First-principles data

r2SCAN+rVV10 run on clean Al(111) surface, Si atom (bonded to 2 H and 2 I, and to Al of the surface) of intact adsorbed SiH2I2, areal coverage of 0.91 per square nanometer finished: bond length Si-H = 1.48 Å, bond length Si-I = 2.86 Å, bond length Si-Al (to the surface) = 2.52 Å, height above the adsorbate-free surface's top heavy atom = 2.8 Å
HSE06 on r2SCAN+rVV10 geometries run on Mg,Mo co-doped antipolar orthorhombic Pbca ZrO2 with 6.25% Mg and 6.25% Mo on the cation sites, cell and ions relaxed to zero stress, single Zr28Mg2Mo2O64 SQS cell (remark: not checked against measurements) finished: highest filled level relative to the polar Pca21 phase's (aligned at the anions) = -0.12 eV, lowest empty level relative to the polar Pca21 phase's (aligned at the anions) = -0.07 eV
HISS run on monoclinic HfO2 in P21/c, nearest-neighbor Al_Hf–Al_Hf pair, spin magnetic moments of 0 and 1 μB in charge states 0 and -1, respectively, metastable in charge state -1 (remark: a lower electronic state was found; one charge is never the lowest (negative U); such values missed their lab check) finished: relaxation energy (charge 0, from the geometry of charge -1) = 4.17 eV
PBEsol run on bare β-Si3N4(0001), band of the antisymmetric deformation of CH3 bonded to N (4 modes per cell) at the reacting site after the step SiMe3(NMe2) → SiMe3* + NMe2*, 1.5 nm² cell (remark: such values missed their lab check in r2SCAN+rVV10; the product may have lower forms) finished: harmonic wavenumber (intensity-weighted mean) = 1422 cm-1
HSE06 run on O vacancy with added F near the amorphous HfO2/amorphous InGaZnO4 interface, d_int = 1.9 Å (in a-HfO2, from interface #1) (remark: one site in one model; includes a wider rearrangement of the stack; a lower state of another sort isn't counted; a lower structure may be missing; not checked against measurements) finished: binding energy (positive if bound) relative to interstitial F 5.5 Å into the amorphous HfO2 (Fermi level at the VBM of amorphous InGaZnO4) = 0.65 eV, binding energy (positive if bound) relative to interstitial F 5.5 Å into the amorphous HfO2 (Fermi level at mid-gap of amorphous InGaZnO4) = 0.65 eV
PBEsol on HSE06 geometries run on monoclinic Ga2O3, Ag_Ga defect, charge 0, spin 1, on the Ga site with 6 O at a mean 2.00 Å, about Cs symmetry, nucleus: O with 3 Ga at 1.87 to 2.08 Å and 1 Ag at 2.12 Å, 2.12 Å from the atom with the most spin finished: isotropic ¹⁷O hyperfine coupling a = -25.0 MHz, axial ¹⁷O hyperfine coupling b (A∥ = a + 2b) = -15.4 MHz, quadrupole coupling eQVzz/h of ¹⁷O = 1.94 MHz, net spin on the atom (in its Voronoi cell) = 0.187 electrons
a collision-limit estimate on CCSD(T)//PBE0-D3(BJ) run on gas-phase reaction VCl3(NHMe) → VCl3 + NHMe (remark: not checked against measurements; the program warned about an electronic state) finished: log10 of an upper bound on the high-pressure rate constant in s⁻¹ (200 °C) = -13.9, log10 of an upper bound on the high-pressure rate constant in s⁻¹ (300 °C) = -8.1, log10 of an upper bound on the high-pressure rate constant in s⁻¹ (400 °C) = -4.1
r2SCAN+rVV10 run on supported Co_6 cluster on bare AlN(10-10), adsorbed without reacting with the surface (remark: this method missed its lab check; a larger cell may hold a lower, longer shape; the flat form isn't level) finished: energy of the heaped or upright form less the flat-lying form = 0.36 eV
harmonic transition-state theory on r2SCAN+rVV10//rev-vdW-DF2 run on surface reaction Ru(acac)3(ads) → Ru(acac)2(ads) + acac(ads) on Ru(0001) at an initial O coverage of 5.0 nm⁻², 1.59 nm² cell, acac: acetylacetonate (remark: the same calculation in rev-vdW-DF2 missed its lab check on clean surfaces' barriers; the barrier may be far too high, as the path may not begin at the reactant's lowest pose; DFT didn't follow the whole path; may be too fast, as any rise to the separated fragments isn't counted) finished: log10 of the forward rate constant in s⁻¹ (200 °C) = -3.2, log10 of the forward rate constant in s⁻¹ (300 °C) = -0.4, log10 of the forward rate constant in s⁻¹ (400 °C) = 1.5
r2SCAN run on amorphous indium zinc oxide with an atomic In:Zn ratio of 5:1, In atom (bonded to 6 O at 2.07 to 2.28 Å), non-defective cell, melt-quench realization 3 (remark: such values missed their lab check, which had only other elements; a learned potential made the glass; the sign means little, as η is near 1) finished: quadrupole coupling C_Q of ¹¹⁵In = 146 MHz, field-gradient asymmetry η = 0.94
harmonic transition-state theory on RPBE//rev-vdW-DF2 run on the reaction N2H4* → NH2NH* + H* on Mo(321) precovered with 10.8 F per nm², 1.11 nm² cell (remark: any barrier to entering the layer is left out) finished: log10 of the reaction probability per collision from the gas (300 °C, if the layer doesn't block it) = -9.8
r2SCAN run on Mn-doped SiGe (F-43m, 3.7×10²⁰ cm⁻³, 1.56% of Si sites substituted), chemically ordered alloy, ordered neutral dopants, lattice constants fixed at pristine r2SCAN values, dopant site symmetry -43m (remark: not checked against measurements) finished: mean nearest-neighbor distance of Mn = 2.451 Å, displacement of Mn from the lattice site = 0.00 Å, magnetic moment per dopant = 3.02 μB, mean nearest-neighbor distance of the replaced atom in the undoped host = 2.402 Å
rev-vdW-DF2 run on SiCl2 on Si-terminated HfSi(210) (b < c < a setting) (remark: this method missed its lab check on binding energies) finished: harmonic free energy of adsorption at 10 Pa (200 °C) = -1.36 eV, harmonic free energy of adsorption at 10 Pa (300 °C) = -1.10 eV, harmonic free energy of adsorption at 10 Pa (400 °C) = -0.85 eV
r2SCAN run on non-crystalline In–Ga–Zn oxide with [In]:[Ga]:[Zn] = 1:4:1, In atom (with a share of the trapped electrons; neighbours O at 2.09, 2.14, 2.31 and 2.47 Å; nearest metal Ga at 2.91 Å; 2.96 Å from the defect) at interstitial H (charge -1; as a hydroxyl; nearest metals Ga at 2.4 Å, In at 2.4 Å, Ga at 2.5 Å, Zn at 2.6 Å and Ga at 2.7 Å) (remark: such values missed their lab check, which had only other elements; a learned potential made the glass; metals trap two of the electrons, and in HSE06 such forms are almost never as stable as charge +1) finished: quadrupole coupling C_Q of ¹¹⁵In = 229 MHz, field-gradient asymmetry η = 0.37
r2SCAN run on Ge dangling bond with two Ge and one O back bonds near the Ge(001)/SiO2 interface, 0.6 Å into the Ge from interface 1, total charge 0, reaction: Ge• + HCl → Ge-Cl + H (remark: one path at one site in one model; the released atom ends up bonded, not free; an end point may not be fully relaxed; may include a change elsewhere in the stack; not checked against measurements) finished: energy of the final state relative to the neutral dangling bond alone and HCl in the gas = 1.04 eV
r2SCAN run on non-crystalline In–Ga–Zn oxide with [In]:[Ga]:[Zn] = 1:1:4, Zn atom (bonded to 4 O; 2.57 Å from the defect) at interstitial H (charge +1; as a hydroxyl; nearest metals Zn at 2.4 Å, Ga at 2.4 Å, Zn at 2.6 Å, In at 2.7 Å and Ga at 2.8 Å) (remark: such values missed their lab check; a learned potential made the glass; includes a lasting rearrangement of the glass) finished: quadrupole coupling C_Q of ⁶⁷Zn = -30.1 MHz, field-gradient asymmetry η = 0.81
r2SCAN+rVV10 run on T-phase (P42/nmc) ZrO2 (110) film with 6 layers of metal ions and vacuum on both sides, planes indexed using lattice constants 3.6, 3.6, 5.2 Å, after adsorption of 1 NH3 on each face of the 26 Å² cell (remark: not checked against measurements; the bare film is only metastable; it may have no barrier to the lower form; only metastable) finished: energy change from the bare film (per NH3 taken up, negative if favorable) = -1.222 eV
r2SCAN+rVV10 run on amorphous InGaZnO4 with 6.9 OH/nm², band of the W-F stretch of F bonded to W (mixed with the bend of OH bonded to two Zn; the lower in wavenumber of 2 such; 2 modes per cell) at the reacting site after the step O-H* + WF6 → O-WF5* + HF, 1.2 nm² supercell (remark: not checked against measurements; one small patch, and a learned potential made the glass; the product may have lower forms) finished: infrared intensity (per cell, field normal to the surface) = 31 km/mol
r2SCAN ΔSCF on r2SCAN+rVV10 geometries run on hydroxyl-terminated wurtzite ZnO(0001) with bridging OH at a surface density of 5.6 nm⁻², surface Zn atom (bonded to 4 O; 1.3 Å below the adsorbate-free surface's top heavy atom; one of 2 alike) beside the adsorbed product of the step O-ZnEt* + N2O → O-Zn(OEt)* + N2 (earlier: ZnEt2 binds at O-H and loses Et as C2H6), areal coverage of 0.92 per square nanometer (remark: its lab check passed, but had no case like this; the slab has an unscreened polarization field; the slab's own field lowers the top's lines by roughly 0.2 eV against the substrate's; its calibration, in a metal, may not carry over; the product may have lower forms) finished: core-level Zn 2p3/2 binding energy (from the vacuum level of the adsorbate-free surface, calibrated to one measured line) = 1024.45 eV
r2SCAN run on interstitial Ge near the interface of HfO2/SiO2 on Si0.75Ge0.25(001) strained to Si, 1.4 Å into the amorphous SiO2 from interface 4, the lower (001) face of Si0.75Ge0.25 against SiO2, bonded to 3 O at charge +2, bonded to 1 H + 1 O + 2 Si at charge 0 (remark: one site in one model; one charge is only metastable; the defect moves or rebonds away from this site; not converged with the cell's size; its depth differs with its charge; the same calculation in HSE06 missed its lab check) finished: transition level above valence band of Si0.75Ge0.25 (+1/0) = -2.15 eV
HISS run on O interstitial near the HfO2/GaN(0001) interface, 0.3 Å into the GaN from interface 1, the Ga face, (0001), of GaN against HfO2, bonded to 1 Ga + 1 N at charge 0, bonded to 1 Ga + 2 Hf at charge -2 (remark: one site in one model; the defect moves or rebonds away from this site; its depth differs with its charge; the same calculation in HSE06 missed its lab check) finished: transition level above valence band of GaN (0/-2) = 1.67 eV
RPBE run on Cu substituting for Si at the coincidence interface of tetragonal MoSi2(110) with Ta-terminated WC-type TaN(0001), one solute atom per 0.71 nm², matched at 4:9 surface cells, rotated by 0.1°, TaN strained by 2.8% and 2.5% (remark: the same calculation in r2SCAN missed its lab check; an idealized interface, with no sites tried inside the TaN; the conductor would break within itself first) finished: Rice-Wang change in the work of separation per solute atom (negative if embrittling) (solute on the TaN fracture surface) = 0.37 eV
HISS run on interstitial H in amorphous SnO2, 156-atom sample no. 4, Fermi level at the conduction band minimum, against ½H2 (remark: a learned potential made the glass; not checked against measurements) finished: formation energy at the most stable site (charge +1) = -1.73 eV, formation energy at the most stable site (charge -1, counting only the hydride at -1) = -0.15 eV
r2SCAN run on Ta4N5 in I4/m, Ga migration by the interstitial mechanism finished: Bader charge of Ga (at the transition state) = 1.69 e, magnetic moment of Ga (at the transition state) = 0 μB, relaxation volume (at the transition state) = 11.3 Å³, shortest Ga-N distance (at the transition state) = 2.00 Å